Computed values

DFT-PBE gives Ga<sub>4</sub>Bi<sub>3</sub>P (space group P-43m) (constrained to the Ga<sub>4</sub>Sb<sub>3</sub>P lattice) a nearest-neighbor distance averaged over all atoms of 2.516 Å and an average of the 4 shortest interatomic distances from the Bi site of 2.689 Å.

DFT-PBEsol predicts that Si<sub>8</sub>Ge<sub>7</sub>C (space group F-43m) (+2% biaxial strain parallel to (001), zero out-of-plane strain) has a nearest-neighbor distance averaged over all atoms of 2.290 Å, a min. Ge–1NN distance of 2.374 Å and a longest Ge bond length in the first coordination shell of 2.479 Å.

DFT-PBE predicts that HfVO<sub>4</sub> (space group P-4m2) (constrained to the HfSnO<sub>4</sub> lattice) has a nearest-neighbor distance averaged over all atoms of 2.001 Å and an average of the 4 shortest interatomic distances from the V site of 1.977 Å.

DFT-PBE gives Ba2ZrRuO6 (space group Cmmm) (on the lattice of Ba2TiRuO6) a nearest-neighbor distance averaged over all atoms of 2.156 Å and an average of the 6 shortest interatomic distances from the Zr site of 2.028 Å.

DFT-PBEsol gives LiNbO3-type lithium tantalate (+2% [11-20] uniaxial strain, lateral dimensions fixed) a nearest-neighbor distance averaged over all atoms of 1.952 Å, a min. O–1NN distance of 1.920 Å and a longest O bond length in the first coordination shell of 2.317 Å.

DFT-PBE predicts that IrSnO<sub>4</sub> (space group Cmmm) (+3% biaxial strain parallel to (100), zero out-of-plane strain) has a nearest-neighbor distance averaged over all atoms of 2.050 Å, a min. Ir–1NN distance of 2.019 Å and a longest Ir bond length in the first coordination shell of 2.067 Å.

DFT-PBE gives BaCaTi2O6 (space group P4/mmm) (+5.4% shear strain between [110] and [001]) a nearest-neighbor distance averaged over all atoms of 2.077 Å, a min. Ti–1NN distance of 1.894 Å and a longest Ti bond length in the first coordination shell of 2.064 Å.

DFT-PBE predicts that PdAgAuIn (space group P3m1) (constrained to the PdAgCuIn lattice) has a nearest-neighbor distance averaged over all atoms of 2.738 Å and an average of the 12 shortest interatomic distances from the Au site of 2.926 Å.

DFT-PBEsol predicts that W<sub>2</sub>MoN<sub>3</sub> (space group P-6m2) (-3% [1-100] uniaxial strain, lateral dimensions fixed) has a nearest-neighbor distance averaged over all atoms of 2.134 Å, a min. Mo–1NN distance of 2.180 Å and a longest Mo bond length in the first coordination shell of 2.200 Å.

DFT-r2SCAN gives SnGeSi (space group P3m1) (-3% [11-20] uniaxial strain, lateral dimensions fixed) a nearest-neighbor distance averaged over all atoms of 2.490 Å, a min. Ge–1NN distance of 2.397 Å and a longest Ge bond length in the first coordination shell of 2.620 Å.

DFT (LDA) gives Ti2Ge2SeS (space group P4mm) (on the lattice of Zr2Ge2SeS) a nearest-neighbor distance averaged over all atoms of 2.659 Å and an average of the 9 shortest interatomic distances from the Ti site of 2.774 Å.

DFT (LDA) gives ZrCo<sub>6</sub>Ge<sub>6</sub> (space group P6/mmm) (+1.6% biaxial strain parallel to (11-20), zero out-of-plane strain) a nearest-neighbor distance averaged over all atoms of 2.437 Å, a min. Co–1NN distance of 2.406 Å and a longest Co bond length in the first coordination shell of 2.598 Å.

DFT-PBE gives Ge<sub>2</sub>BiSb<sub>3</sub>Te<sub>8</sub> (space group R3m) (+1% biaxial strain parallel to (0001), zero out-of-plane strain) a nearest-neighbor distance averaged over all atoms of 3.040 Å, a min. Bi–1NN distance of 3.094 Å and a longest Bi bond length in the first coordination shell of 3.373 Å.

DFT (LDA) predicts that Li<sub>7</sub>TaO<sub>6</sub> (space group R3) (+4.5% [0001] uniaxial strain, lateral dimensions fixed) has a nearest-neighbor distance averaged over all atoms of 1.907 Å, a min. Li–1NN distance of 1.848 Å and a longest Li bond length in the first coordination shell of 2.072 Å.

r2SCAN+rVV10 gives GaGe<sub>2</sub>SbTe<sub>5</sub> (space group P3m1) (constrained to the ScGe<sub>2</sub>SbTe<sub>5</sub> lattice) a nearest-neighbor distance averaged over all atoms of 2.918 Å and an average of the 6 shortest interatomic distances from the Ga site of 2.928 Å.

DFT-PBE gives Cs<sub>3</sub>NbAl<sub>2</sub>C<sub>3</sub> (space group P-62m) ([1-100], [11-20] shear strain component = +4.5%) a nearest-neighbor distance averaged over all atoms of 2.521 Å, a min. C–1NN distance of 2.024 Å and a longest C bond length in the first coordination shell of 2.119 Å.